First-principles data

At the PBE level, tetragonal In3Sn (No. 139) (remark: doubtful: the cell and its end members may not have kept one structure) shows an alloy formation energy referenced to the I4/mmm phases of indium and tin of 3.547 meV/atom.
According to r2SCAN, InSn3 (I4/mmm) (remark: doubtful: it includes the strain energy of another functional's geometry) has an alloy formation energy referenced to the I4/mmm phases of indium and tin of 1.507 meV/atom.